Simulation summary

We ran HSE06 + spin-orbit coupling on Ga₃Cs (I-4m2, No. 119) and found that its intrinsic electrical conductivity in the a direction divided by the relaxation time at 300 K is 0.0017 ×10¹⁸ per Ω m s, its intrinsic electrical conductivity in the a direction divided by the relaxation time at 600 K is 0.32 ×10¹⁸ per Ω m s, its intrinsic electrical conductivity in the a direction divided by the relaxation time at 900 K is 2.2 ×10¹⁸ per Ω m s, its relaxation-time-normalized electrical conductivity of the undoped crystal parallel to the c axis at 300 K is 0.00056 ×10¹⁸ per Ω m s, its relaxation-time-normalized electrical conductivity of the undoped crystal parallel to the c axis at 600 K is 0.11 ×10¹⁸ per Ω m s and its relaxation-time-normalized electrical conductivity of the undoped crystal parallel to the c axis at 900 K is 0.76 ×10¹⁸ per Ω m s.
We ran HSE06 + spin-orbit coupling on half-Heusler NiYSb and found that its intrinsic electrical conductivity divided by the relaxation time at 300 K is 0.0023 ×10¹⁸ per Ω m s, its intrinsic electrical conductivity divided by the relaxation time at 600 K is 0.25 ×10¹⁸ per Ω m s and its intrinsic electrical conductivity divided by the relaxation time at 900 K is 1.5 ×10¹⁸ per Ω m s.
We ran HSE06 + spin-orbit coupling on Ca2CdAs2 (Cmc21) and found that its intrinsic electrical conductivity divided by the relaxation time at 900 K is 0.00025 ×10¹⁸ per Ω m s.
When SnAgPr (P6₃mc, No. 186) is calculated with r2SCAN + spin-orbit coupling (remark: The undoped crystal's own electrons and holes change the coefficient by 10 μV/K or more up to 10²⁰ per cm³ at 300 K, up to 10²⁰ at 600 K and up to 10²⁰ at 900 K, and the second set's often at heavier doping and lower temperature too. Those values, of which some even have their sign reversed, hang on the overlap, and on giving electrons and holes the same relaxation time. r2SCAN can close a real gap. In the DFT code and without spin-orbit coupling, HSE06 gives these bands no gap), the intrinsic electrical conductivity in the a direction divided by the relaxation time at 300 K is 61 ×10¹⁸ per Ω m s, the intrinsic electrical conductivity in the a direction divided by the relaxation time at 600 K is 61 ×10¹⁸ per Ω m s, the intrinsic electrical conductivity in the a direction divided by the relaxation time at 900 K is 62 ×10¹⁸ per Ω m s, the relaxation-time-normalized electrical conductivity of the undoped crystal parallel to the c axis at 300 K is 22 ×10¹⁸ per Ω m s, the relaxation-time-normalized electrical conductivity of the undoped crystal parallel to the c axis at 600 K is 24 ×10¹⁸ per Ω m s and the relaxation-time-normalized electrical conductivity of the undoped crystal parallel to the c axis at 900 K is 28 ×10¹⁸ per Ω m s.
When Sb₂Te₅ (C2/m, No. 12) is calculated with HSE06 + spin-orbit coupling, the electrical conductivity per relaxation time σ/τ of the undoped material in its most conductive direction at 300 K is 0.00032 ×10¹⁸ per Ω m s, the electrical conductivity per relaxation time σ/τ of the undoped material in its most conductive direction at 600 K is 0.094 ×10¹⁸ per Ω m s, the electrical conductivity per relaxation time σ/τ of the undoped material in its most conductive direction at 900 K is 0.79 ×10¹⁸ per Ω m s, the relaxation-time-normalized conductivity at 300 K (undoped, second-highest principal value) is 0.00022 ×10¹⁸ per Ω m s, the relaxation-time-normalized conductivity at 600 K (undoped, second-highest principal value) is 0.057 ×10¹⁸ per Ω m s and the relaxation-time-normalized conductivity at 900 K (undoped, second-highest principal value) is 0.46 ×10¹⁸ per Ω m s.
When CdCu₂SiTe₂Se₂ (Fmm2, No. 42) is calculated with HSE06 + spin-orbit coupling, the intrinsic electrical conductivity in the a direction divided by the relaxation time at 600 K is 0.00013 ×10¹⁸ per Ω m s, the intrinsic electrical conductivity in the a direction divided by the relaxation time at 900 K is 0.0098 ×10¹⁸ per Ω m s, the undoped electrical conductivity over relaxation time along the b axis at 600 K is 7e-05 ×10¹⁸ per Ω m s, the undoped electrical conductivity over relaxation time along the b axis at 900 K is 0.0048 ×10¹⁸ per Ω m s, the relaxation-time-normalized electrical conductivity of the undoped crystal parallel to the c axis at 600 K is 8.2e-05 ×10¹⁸ per Ω m s and the relaxation-time-normalized electrical conductivity of the undoped crystal parallel to the c axis at 900 K is 0.0056 ×10¹⁸ per Ω m s.
When Bi2OSe2 (P4/nmm) is calculated with r2SCAN + spin-orbit coupling (remark: The undoped crystal's own electrons and holes change the coefficient by 10 μV/K or more up to 10¹⁹ per cm³ at 600 K and up to 10²⁰ at 900 K, and the second set's often at heavier doping and lower temperature too. Those values, of which some even have their sign reversed, hang on the gap, and on giving electrons and holes the same relaxation time. r2SCAN usually makes a gap too narrow. HSE06 gives these bands a gap of 0.48 eV), the intrinsic electrical conductivity in the a direction divided by the relaxation time at 300 K is 0.0083 ×10¹⁸ per Ω m s, the intrinsic electrical conductivity in the a direction divided by the relaxation time at 600 K is 0.65 ×10¹⁸ per Ω m s, the intrinsic electrical conductivity in the a direction divided by the relaxation time at 900 K is 3.3 ×10¹⁸ per Ω m s, the relaxation-time-normalized electrical conductivity of the undoped crystal parallel to the c axis at 300 K is 1.7e-05 ×10¹⁸ per Ω m s, the relaxation-time-normalized electrical conductivity of the undoped crystal parallel to the c axis at 600 K is 0.0012 ×10¹⁸ per Ω m s and the relaxation-time-normalized electrical conductivity of the undoped crystal parallel to the c axis at 900 K is 0.013 ×10¹⁸ per Ω m s.
When NbSe₂Br₂ (C2/m, No. 12) is calculated with HSE06 + spin-orbit coupling, the electrical conductivity per relaxation time σ/τ of the undoped material in its most conductive direction at 900 K is 0.0011 ×10¹⁸ per Ω m s, the relaxation-time-normalized conductivity at 900 K (undoped, second-highest principal value) is 0.00037 ×10¹⁸ per Ω m s and the electrical conductivity divided by relaxation time (undoped, third-best conducting axis, 900 K) is 0.00015 ×10¹⁸ per Ω m s.
We ran r2SCAN + spin-orbit coupling on SnGa₂Te (I-42d, No. 122) (remark: The undoped crystal's own electrons and holes change the coefficient by 10 μV/K or more up to 10¹⁹ per cm³ at 600 K and up to 10¹⁹ at 900 K, and the second set's often at heavier doping and lower temperature too. Those values, of which some even have their sign reversed, hang on the gap, and on giving electrons and holes the same relaxation time. r2SCAN usually makes a gap too narrow. HSE06 gives these bands a gap of 0.56 eV) and found that its intrinsic electrical conductivity divided by the relaxation time at 300 K is 0.015 ×10¹⁸ per Ω m s, its intrinsic electrical conductivity divided by the relaxation time at 600 K is 0.25 ×10¹⁸ per Ω m s and its intrinsic electrical conductivity divided by the relaxation time at 900 K is 0.88 ×10¹⁸ per Ω m s.
When CoAuS2 (R-3m) is calculated with HSE06 + spin-orbit coupling, the intrinsic electrical conductivity divided by the relaxation time at 600 K is 7.8e-05 ×10¹⁸ per Ω m s and the intrinsic electrical conductivity divided by the relaxation time at 900 K is 0.0073 ×10¹⁸ per Ω m s.
When ZrAl3-type InPd₃ (I4/mmm, No. 139) is calculated with r2SCAN + spin-orbit coupling (remark: The undoped crystal's own electrons and holes change the coefficient by 10 μV/K or more up to 10²¹ per cm³ at 300 K, up to 10²¹ at 600 K and up to 10²¹ at 900 K, and the second set's often at heavier doping and lower temperature too. Those values, of which some even have their sign reversed, hang on the overlap, and on giving electrons and holes the same relaxation time), the intrinsic electrical conductivity in the a direction divided by the relaxation time at 300 K is 220 ×10¹⁸ per Ω m s, the intrinsic electrical conductivity in the a direction divided by the relaxation time at 600 K is 210 ×10¹⁸ per Ω m s, the intrinsic electrical conductivity in the a direction divided by the relaxation time at 900 K is 220 ×10¹⁸ per Ω m s, the relaxation-time-normalized electrical conductivity of the undoped crystal parallel to the c axis at 300 K is 180 ×10¹⁸ per Ω m s, the relaxation-time-normalized electrical conductivity of the undoped crystal parallel to the c axis at 600 K is 170 ×10¹⁸ per Ω m s and the relaxation-time-normalized electrical conductivity of the undoped crystal parallel to the c axis at 900 K is 180 ×10¹⁸ per Ω m s.
We ran HSE06 + spin-orbit coupling on Al₆Ge₅ (R-3c, No. 167) and found that its intrinsic electrical conductivity divided by the relaxation time at 600 K is 0.0066 ×10¹⁸ per Ω m s and its intrinsic electrical conductivity divided by the relaxation time at 900 K is 0.15 ×10¹⁸ per Ω m s.
When Sb₄Se₃ (R-3m, No. 166) is calculated with HSE06 + spin-orbit coupling, the intrinsic electrical conductivity divided by the relaxation time at 300 K is 24 ×10¹⁸ per Ω m s, the intrinsic electrical conductivity divided by the relaxation time at 600 K is 22 ×10¹⁸ per Ω m s and the intrinsic electrical conductivity divided by the relaxation time at 900 K is 22 ×10¹⁸ per Ω m s.
We ran HSE06 + spin-orbit coupling on NiTiGe (Pnma, No. 62) and found that its relaxation-time-normalized electrical conductivity of the undoped crystal parallel to the c axis at 300 K is 15 ×10¹⁸ per Ω m s, its relaxation-time-normalized electrical conductivity of the undoped crystal parallel to the c axis at 600 K is 20 ×10¹⁸ per Ω m s and its relaxation-time-normalized electrical conductivity of the undoped crystal parallel to the c axis at 900 K is 26 ×10¹⁸ per Ω m s.
We ran r2SCAN + spin-orbit coupling on HgAg₂GeTe₄ (I-4, No. 82) (remark: The undoped crystal's own electrons and holes change the coefficient by 10 μV/K or more up to 10¹⁹ per cm³ at 300 K, up to 10¹⁹ at 600 K and up to 10²⁰ at 900 K, and the second set's often at heavier doping and lower temperature too. Those values, of which some even have their sign reversed, hang on the gap, and on giving electrons and holes the same relaxation time. r2SCAN usually makes a gap too narrow. HSE06 gives these bands a gap of 0.33 eV) and found that its intrinsic electrical conductivity in the a direction divided by the relaxation time at 300 K is 0.40 ×10¹⁸ per Ω m s, its intrinsic electrical conductivity in the a direction divided by the relaxation time at 600 K is 1.1 ×10¹⁸ per Ω m s, its intrinsic electrical conductivity in the a direction divided by the relaxation time at 900 K is 2.5 ×10¹⁸ per Ω m s, its relaxation-time-normalized electrical conductivity of the undoped crystal parallel to the c axis at 300 K is 0.44 ×10¹⁸ per Ω m s, its relaxation-time-normalized electrical conductivity of the undoped crystal parallel to the c axis at 600 K is 1.2 ×10¹⁸ per Ω m s and its relaxation-time-normalized electrical conductivity of the undoped crystal parallel to the c axis at 900 K is 2.3 ×10¹⁸ per Ω m s.
When GaZn₂AgSe₄ (Pm, No. 6) is calculated with r2SCAN + spin-orbit coupling (remark: The undoped crystal's own electrons and holes change the coefficient by 10 μV/K or more up to 10¹⁹ per cm³ at 300 K, up to 10²⁰ at 600 K and up to 10²⁰ at 900 K, and the second set's often at heavier doping and lower temperature too. Those values, of which some even have their sign reversed, hang on the gap, and on giving electrons and holes the same relaxation time. r2SCAN usually makes a gap too narrow. HSE06 gives these bands a gap of 0.53 eV), the electrical conductivity per relaxation time σ/τ of the undoped material in its most conductive direction at 300 K is 0.81 ×10¹⁸ per Ω m s, the electrical conductivity per relaxation time σ/τ of the undoped material in its most conductive direction at 600 K is 2.4 ×10¹⁸ per Ω m s, the electrical conductivity per relaxation time σ/τ of the undoped material in its most conductive direction at 900 K is 4.5 ×10¹⁸ per Ω m s, the relaxation-time-normalized conductivity at 300 K (undoped, second-highest principal value) is 0.37 ×10¹⁸ per Ω m s, the relaxation-time-normalized conductivity at 600 K (undoped, second-highest principal value) is 1.4 ×10¹⁸ per Ω m s and the relaxation-time-normalized conductivity at 900 K (undoped, second-highest principal value) is 2.9 ×10¹⁸ per Ω m s.
When pyrite platinum diphosphide is calculated with HSE06 + spin-orbit coupling, the intrinsic electrical conductivity divided by the relaxation time at 900 K is 0.00075 ×10¹⁸ per Ω m s.
We ran r2SCAN + spin-orbit coupling on In2Te2Se (I41md) and found that its intrinsic electrical conductivity in the a direction divided by the relaxation time at 900 K is 0.0015 ×10¹⁸ per Ω m s and its relaxation-time-normalized electrical conductivity of the undoped crystal parallel to the c axis at 900 K is 0.00057 ×10¹⁸ per Ω m s.
When RuNbSb half-Heusler is calculated with HSE06 + spin-orbit coupling, the intrinsic electrical conductivity divided by the relaxation time at 600 K is 0.00075 ×10¹⁸ per Ω m s and the intrinsic electrical conductivity divided by the relaxation time at 900 K is 0.036 ×10¹⁸ per Ω m s.
We ran HSE06 + spin-orbit coupling on AgBi2S3Cl (P21/m) and found that its electrical conductivity per relaxation time σ/τ of the undoped material in its most conductive direction at 600 K is 0.00016 ×10¹⁸ per Ω m s, its electrical conductivity per relaxation time σ/τ of the undoped material in its most conductive direction at 900 K is 0.013 ×10¹⁸ per Ω m s, its relaxation-time-normalized conductivity at 600 K (undoped, second-highest principal value) is 9.6e-05 ×10¹⁸ per Ω m s, its relaxation-time-normalized conductivity at 900 K (undoped, second-highest principal value) is 0.0079 ×10¹⁸ per Ω m s, its electrical conductivity divided by relaxation time (undoped, third-best conducting axis, 600 K) is 7e-05 ×10¹⁸ per Ω m s and its electrical conductivity divided by relaxation time (undoped, third-best conducting axis, 900 K) is 0.0053 ×10¹⁸ per Ω m s.
We ran r2SCAN + spin-orbit coupling on SnHgCuAgS₄ (I-4, No. 82) (remark: The undoped crystal's own electrons and holes change the coefficient by 10 μV/K or more up to 10¹⁹ per cm³ at 300 K, up to 10²⁰ at 600 K and up to 10²⁰ at 900 K, and the second set's often at heavier doping and lower temperature too. Those values, of which some even have their sign reversed, hang on the gap, and on giving electrons and holes the same relaxation time. r2SCAN usually makes a gap too narrow. HSE06 gives these bands a gap of 0.72 eV) and found that its intrinsic electrical conductivity in the a direction divided by the relaxation time at 300 K is 0.47 ×10¹⁸ per Ω m s, its intrinsic electrical conductivity in the a direction divided by the relaxation time at 600 K is 1.5 ×10¹⁸ per Ω m s, its intrinsic electrical conductivity in the a direction divided by the relaxation time at 900 K is 3.1 ×10¹⁸ per Ω m s, its relaxation-time-normalized electrical conductivity of the undoped crystal parallel to the c axis at 300 K is 0.45 ×10¹⁸ per Ω m s, its relaxation-time-normalized electrical conductivity of the undoped crystal parallel to the c axis at 600 K is 1.6 ×10¹⁸ per Ω m s and its relaxation-time-normalized electrical conductivity of the undoped crystal parallel to the c axis at 900 K is 3.2 ×10¹⁸ per Ω m s.
When 1T-titanium(IV) selenide is calculated with r2SCAN + spin-orbit coupling (remark: The undoped crystal's own electrons and holes change the coefficient by 10 μV/K or more up to 10²⁰ per cm³ at 300 K, up to 10²¹ at 600 K and up to 10²¹ at 900 K, and the second set's often at heavier doping and lower temperature too. Those values, of which some even have their sign reversed, hang on the overlap, and on giving electrons and holes the same relaxation time. r2SCAN can close a real gap. HSE06 gives these bands no gap), the intrinsic electrical conductivity in the a direction divided by the relaxation time at 300 K is 71 ×10¹⁸ per Ω m s, the intrinsic electrical conductivity in the a direction divided by the relaxation time at 600 K is 78 ×10¹⁸ per Ω m s, the intrinsic electrical conductivity in the a direction divided by the relaxation time at 900 K is 88 ×10¹⁸ per Ω m s, the relaxation-time-normalized electrical conductivity of the undoped crystal parallel to the c axis at 300 K is 12 ×10¹⁸ per Ω m s, the relaxation-time-normalized electrical conductivity of the undoped crystal parallel to the c axis at 600 K is 15 ×10¹⁸ per Ω m s and the relaxation-time-normalized electrical conductivity of the undoped crystal parallel to the c axis at 900 K is 19 ×10¹⁸ per Ω m s.
We ran r2SCAN + spin-orbit coupling on LaPdP (P63/mmc) (remark: The undoped crystal's own electrons and holes change the coefficient by 10 μV/K or more up to 10²⁰ per cm³ at 300 K, up to 10²¹ at 600 K and up to 10²¹ at 900 K, and the second set's often at heavier doping and lower temperature too. Those values, of which some even have their sign reversed, hang on the overlap, and on giving electrons and holes the same relaxation time. r2SCAN can close a real gap. HSE06 gives these bands no gap) and found that its intrinsic electrical conductivity divided by the relaxation time at 300 K is 63 ×10¹⁸ per Ω m s, its intrinsic electrical conductivity divided by the relaxation time at 600 K is 65 ×10¹⁸ per Ω m s and its intrinsic electrical conductivity divided by the relaxation time at 900 K is 68 ×10¹⁸ per Ω m s.
We ran r2SCAN + spin-orbit coupling on BiIrTe (P213) (remark: The undoped crystal's own electrons and holes change the coefficient by 10 μV/K or more up to 10¹⁸ per cm³ at 600 K and up to 10¹⁹ at 900 K, and the second set's often at heavier doping and lower temperature too. Those values hang on the gap, and on giving electrons and holes the same relaxation time. r2SCAN usually makes a gap too narrow. HSE06 gives these bands a gap of 0.86 eV) and found that its intrinsic electrical conductivity divided by the relaxation time at 300 K is 8.4e-05 ×10¹⁸ per Ω m s, its intrinsic electrical conductivity divided by the relaxation time at 600 K is 0.059 ×10¹⁸ per Ω m s and its intrinsic electrical conductivity divided by the relaxation time at 900 K is 0.68 ×10¹⁸ per Ω m s.